First-principles data

Q: What does transition-state theory with Eckart tunneling on PW6B95-D3(BJ)//ωB97X-D3(BJ) give for the gas-phase ligand exchange NbCp(CO)4 + AlH3 → NbH(CO)4 + AlH2Cp (remark: not checked against measurements; in ωB97M-V at 300 °C it's limited by the products' separation, so only an upper bound)?
A: The log10 of the high-pressure-limit rate constant (cm³ molecule⁻¹ s⁻¹) at 100 °C is -38.0, the log10 of the high-pressure-limit rate constant (cm³ molecule⁻¹ s⁻¹) at 200 °C is -31.3, the log10 of the high-pressure-limit rate constant (cm³ molecule⁻¹ s⁻¹) at 300 °C is -27.0 and the log10 of the high-pressure-limit rate constant (cm³ molecule⁻¹ s⁻¹) at 400 °C is -23.9.

Task: estimate the PBEsol result for cobalt diffusing interstitially in HfO₂ (space group Pca2₁, #29) (path: the lowest for long-range travel along one line, charge 0) (remark: the supercell may bias an open shell's anisotropy; not checked against measurements).
Answer: ∂E_m/∂ε_biax in the (001) plane, tensile strain positive -89 meV/% and strain derivative of the migration barrier for uniaxial stress along [100] (tensile strain positive) -53 meV/%

Q: What does r²SCAN on HSE06 geometries give for the lanthanum–fluorine complex (La(Zr)–F(O)) in monoclinic ZrO₂ (charge +1, spin 1/2, on the O site with 3 Zr at a mean 2.09 Å, about C1 symmetry, nucleus: O with 3 Zr at 2.15 to 2.25 Å and 1 La at 2.40 Å, 4.48 Å from the atom with the most spin) (remark: a lower, rearranged state exists; in a test radical the isotropic part was over 25% off the all-electron value)?
A: The isotropic part of the ¹⁷O hyperfine tensor is -4.33 MHz and the A_dip(¹⁷O) (A∥ = A_iso + 2A_dip) is -3.12 MHz.

Task: estimate the harmonic transition-state theory on RPBE//rev-vdW-DF2 result for the reaction Rh(EtCp)(chd)* → Rh(cyclo[C(CHCH3)CHCHCHCH])(chd)* + H* on Rh(211) (chd: 1,3-cyclohexadiene) (remark: an adsorbate's ring lies on the surface, and has nearly left its metal).
Answer: log10(k_f/s⁻¹) at 200 °C 5.2, log10(k_f/s⁻¹) at 300 °C 6.6, log10(k_f/s⁻¹) at 400 °C 7.6 and log10 k_b (s⁻¹ per site, unit coverages) at 300 °C -4.6